First-principles data

scalar-relativistic MP2 gives the Si + Sb system (two neutral atoms in free space) (lowest state found, head-on (180° c.m. scattering), c.m. energies) (remark: not checked against measurements) a classical turning point at 1 eV of 1.810 Å, a classical turning point at 3 eV of 1.727 Å, a classical turning point at 10 eV of 1.563 Å, a classical turning point at 30 eV of 1.330 Å, a classical turning point at 100 eV of 1.035 Å and a classical turning point at 300 eV of 0.796 Å.
scalar-relativistic LDA gives an isolated pair of neutral Ga and Xe atoms (lowest electronic state found, head-on collision, by centre-of-mass energy) (remark: not checked against measurements) a classical turning point at 1000 eV of 0.655 Å and a classical turning point at 3000 eV of 0.4649 Å.
scalar-relativistic MP2 gives the Fe + Hf system (two neutral atoms in free space) (lowest state found, head-on (180° c.m. scattering), c.m. energies) (remark: not checked against measurements; lacks spin-orbit coupling, which matters here; less sure, as one determinant describes the pair poorly; far from CCSD(T), as second order isn't enough) a classical turning point at 1 eV of 1.441 Å, a classical turning point at 3 eV of 1.419 Å, a classical turning point at 10 eV of 1.341 Å and a classical turning point at 30 eV of 1.213 Å.
scalar-relativistic r2SCAN gives the O + Se system (two neutral atoms in free space) (lowest state found, head-on (180° c.m. scattering), c.m. energies) (remark: not checked against measurements) a classical turning point at 1000 eV of 0.4091 Å and a classical turning point at 3000 eV of 0.2637 Å.